Calculated properties

Task: estimate the PBE+D3(BJ) result for hafnium ditelluride in P-3m1, #164.
Answer: electronic DOS in a window of about ±0.2 eV centered on the Fermi energy 0.294 states/eV per atom, Fermi velocity averaged over the Fermi surface 5.138 10⁵ m/s, direction-averaged Drude plasma frequency 2.895 eV, ω_p (basal plane) 3.285 eV, bare c-axis plasma frequency ω_p,c 1.886 eV and directionally averaged resistivity–mean free path product 32.89 10⁻¹⁶ Ω m²

Task: estimate the PBE+D3 result for selenium in C2/m, #12 (P = 0.5 GPa) (remark: doubtful).
Answer: electronic DOS in a window of about ±0.2 eV centered on the Fermi energy 0.256 states/eV per atom

Q: What does GGA-PBEsol give for CdRbSb in P4/nmm, #129 (same cell size and shape as KCdSb)?
A: The electronic DOS in a window of about ±0.2 eV centered on the Fermi energy is 0.083 states/eV per atom, the G_Hill is 11.82 GPa, the polycrystalline Young's modulus (Hill) is 31.67 GPa, the C11 is 56.69 GPa, the C12 is 17.09 GPa and the C13 is 24.01 GPa.

Q: What does LDA give for TaPbSe2 in P-6m2 (-3% uniaxial strain along [11-20])?
A: The electronic DOS in a window of about ±0.2 eV centered on the Fermi energy is 0.373 states/eV per atom, the Fermi velocity averaged over the Fermi surface is 5.000 10⁵ m/s and the longitudinal stress in uniaxial tension (+) or compression (−) is -4.384 GPa.

Task: estimate the PBE+U result for europium monoxide in Fm-3m, #225 (remark: doubtful: the result may owe much to the strain of another method's geometry).
Answer: electronic DOS in a window of about ±0.2 eV centered on the Fermi energy 0.132 states/eV per atom and spin polarisation near the Fermi level 99.78 %

Q: What does r²SCAN give for CHfNZr in R3m, #160?
A: The electronic DOS in a window of about ±0.2 eV centered on the Fermi energy is 0.227 states/eV per atom and the Fermi velocity averaged over the Fermi surface is 9.011 10⁵ m/s.

Q: What does r2SCAN+rVV10 give for S4SnW in P3m1, #156?
A: The electronic DOS in a window of about ±0.2 eV centered on the Fermi energy is 0.218 states/eV per atom.

Task: estimate the TPSS result for ordered Sn0.5Ge0.5 in P2/c, #13.
Answer: electronic DOS in a window of about ±0.2 eV centered on the Fermi energy 0.434 states/eV per atom and Fermi velocity averaged over the Fermi surface 10.81 10⁵ m/s

Task: estimate the GGA-PBEsol result for Ag5CuSn2 in Pmm2, #25 ([100] axis strained uniaxially by +0.75%).
Answer: electronic DOS in a window of about ±0.2 eV centered on the Fermi energy 0.264 states/eV per atom, strain-induced change in total energy 0.271 meV/atom and longitudinal stress in uniaxial tension (+) or compression (−) 0.782 GPa

Q: What does r2SCAN+D3(BJ) give for zinc silicon nitride in P-6m2, #187?
A: The electronic DOS in a window of about ±0.2 eV centered on the Fermi energy is 0.256 states/eV per atom and the Fermi velocity averaged over the Fermi surface is 5.111 10⁵ m/s.

Q: What does LDA give for BiGeS4Sb in R3m, #160 (same cell size and shape as GeBiSbSe4) (remark: doubtful)?
A: The electronic DOS in a window of about ±0.2 eV centered on the Fermi energy is 0.094 states/eV per atom.

Q: What does GGA-PBEsol give for H2SiTe in P4/mmm, #123?
A: The electronic DOS in a window of about ±0.2 eV centered on the Fermi energy is 0.338 states/eV per atom.

Q: What does GGA-PBE give for Cu2NiSn in Cmcm (+1% biaxial strain in the (001) plane)?
A: The electronic DOS in a window of about ±0.2 eV centered on the Fermi energy is 0.477 states/eV per atom, the strain-induced change in total energy is 1.401 meV/atom and the avg. in-plane stress (+ = tension) is 1.736 GPa.

Q: What does PBE+D3(BJ) give for As2SeTe2 in C2/m, #12 (same cell size and shape as Sb2SeTe2) (remark: doubtful)?
A: The electronic DOS in a window of about ±0.2 eV centered on the Fermi energy is 0.133 states/eV per atom.

Task: estimate the LDA result for CrHfN3Ta in P3m1, #156 (same cell size and shape as HfTiTaN3).
Answer: electronic DOS in a window of about ±0.2 eV centered on the Fermi energy 0.381 states/eV per atom, spin polarisation near the Fermi level -13.37 % and maximum site-projected spin moment 2.003 μB

Task: estimate the LDA result for Fe2NiPdPt2 in Cm, #8 (+3.6% [100] uniaxial strain, lateral dimensions fixed).
Answer: electronic DOS in a window of about ±0.2 eV centered on the Fermi energy 0.966 states/eV per atom, spin polarisation near the Fermi level -48.83 %, maximum site-projected spin moment 2.842 μB, strain-induced change in total energy 17.31 meV/atom and longitudinal stress in uniaxial tension (+) or compression (−) 11.52 GPa

Q: What does r²SCAN give for AgAuIn2Sn6 in C2, #5 (same cell size and shape as AuCuIn2Sn6) (remark: doubtful)?
A: The electronic DOS in a window of about ±0.2 eV centered on the Fermi energy is 0.380 states/eV per atom.

Q: What does r2SCAN+rVV10+SOC give for BiITi in P3m1, #156 (P = 1 GPa)?
A: The electronic DOS in a window of about ±0.2 eV centered on the Fermi energy is 1.209 states/eV per atom and the Fermi velocity averaged over the Fermi surface is 1.531 10⁵ m/s.

Q: What does rev-vdW-DF2 give for ScGe2InTe5 in P3m1 (at 2 GPa)?
A: The electronic DOS in a window of about ±0.2 eV centered on the Fermi energy is 0.427 states/eV per atom.

Q: What does GGA-PBEsol give for CrRe2 in P-3m1, #164 (biaxial ε_∥ = -1.2%, (10-10) plane)?
A: The electronic DOS in a window of about ±0.2 eV centered on the Fermi energy is 1.078 states/eV per atom, the strain-induced change in total energy is 6.948 meV/atom and the avg. in-plane stress (+ = tension) is -7.049 GPa.

Task: estimate the WC result for zirconium nitride in P63/mmc, #194 (biaxial ε_∥ = -1.5%, (0001) plane).
Answer: electronic DOS in a window of about ±0.2 eV centered on the Fermi energy 0.287 states/eV per atom

Q: What does GGA-PBE give for GaLi2SbZn2 in R3m, #160?
A: The electronic DOS in a window of about ±0.2 eV centered on the Fermi energy is 0.273 states/eV per atom.

Task: estimate the GGA-PBEsol result for Ga3Ti2 in P4/m, #83.
Answer: electronic DOS in a window of about ±0.2 eV centered on the Fermi energy 0.536 states/eV per atom

Task: estimate the GGA-PBEsol result for CGeSn2 in P-4m2, #115 (biaxial ε_∥ = +2%, (001) plane) (remark: doubtful).
Answer: electronic DOS in a window of about ±0.2 eV centered on the Fermi energy 0.140 states/eV per atom

Q: What does LAK give for As2NaSn2 in R-3m, #166?
A: The electronic DOS in a window of about ±0.2 eV centered on the Fermi energy is 0.273 states/eV per atom.

Task: estimate the GGA-PBEsol result for GeWZr in Ima2, #46.
Answer: electronic DOS in a window of about ±0.2 eV centered on the Fermi energy 0.539 states/eV per atom

Task: estimate the GGA-PBE result for NbSi4Ti in F222, #22 (biaxial ε_∥ = -1.2%, (010) plane).
Answer: electronic DOS in a window of about ±0.2 eV centered on the Fermi energy 0.261 states/eV per atom, strain-induced change in total energy 6.477 meV/atom and avg. in-plane stress (+ = tension) -5.933 GPa

When Ag (Fm-3m) is measured, the shear modulus is 30.3 GPa (fcc), the Young's modulus is 78 GPa (approximate), the C11 is 124 GPa (A1, single crystal, 298 K, adiabatic) and the C12 is 89.7 GPa (single crystal, 293 K, isothermal).
Task: estimate the PW91 result for silver.
Answer: electronic DOS in a window of about ±0.2 eV centered on the Fermi energy 0.274 states/eV per atom, Fermi velocity averaged over the Fermi surface 13.96 10⁵ m/s, G_Hill 27.01 GPa, polycrystalline Young's modulus (Hill) 73.83 GPa, C11 112.0 GPa and C12 82.73 GPa

Q: What does AM05 give for SiZrCN in P4/mmm?
A: The electronic DOS in a window of about ±0.2 eV centered on the Fermi energy is 0.165 states/eV per atom and the Fermi velocity averaged over the Fermi surface is 10.76 10⁵ m/s.

Task: estimate the GGA-PBE result for L11 CuPt (biaxial ε_∥ = -0.5%, (0001) plane) (remark: doubtful).
Answer: electronic DOS in a window of about ±0.2 eV centered on the Fermi energy 0.429 states/eV per atom

Q: What does GGA-PBEsol give for rock-salt ScN in Fm-3m?
A: The electronic DOS in a window of about ±0.2 eV centered on the Fermi energy is 0.031 states/eV per atom, the G_Hill is 166.3 GPa, the polycrystalline Young's modulus (Hill) is 396.4 GPa, the C11 is 429.4 GPa, the C12 is 106.4 GPa and the C44 is 169.7 GPa.

Q: What does LDA give for ordered Sn0.25Ge0.75 in P3m1, #156 ([0001] axis strained uniaxially by +0.5%)?
A: The electronic DOS in a window of about ±0.2 eV centered on the Fermi energy is 0.184 states/eV per atom, the strain-induced change in total energy is 0.203 meV/atom and the longitudinal stress in uniaxial tension (+) or compression (−) is 0.554 GPa.